Calculated properties

At the r²SCAN level, MoBiF (P-6m2) shows a magnetic moment of 0.4 μB per atom.
Measurements on ZnO (P63mc) find a band gap of 3.37 eV (wurtzite, bulk). According to SCAN, wurtzite ZnO (P63mc) has a computed direct band gap of 1.081 eV.
At the PBE level, MgInAlO4 (Imma) shows an effective mass of electrons of 0.30 m_e.
At the r²SCAN level, Co3PdSi4 (R3) (remark: doubtful: it includes the strain energy of another functional's geometry) shows a formation energy of -0.4 eV atom⁻¹.
According to PBEsol, YMn3Nb3Ge6 (P6mm) has a DOS within ~0.4 eV of EF of 0.500 states/eV per atom, a DOS spin polarization near EF of 10.96 % and a largest local spin magnetic moment μ_spin of 2.024 μB.
According to r²SCAN, D019 Ti3Ga (P6_3/mmc) (remark: without LO-TO splitting) has a top zone-centre optical mode of 299 cm-1.
According to r²SCAN, a free-standing 2D crystal of Sn2WCrS8 (both in-plane lattice constants changed by +1.5%) has a computed Eg of 0.0 eV.
According to r2SCAN+rVV10, Co2HfPt2 (I4/mmm) has a magnetic moment of 0.7 μB per atom.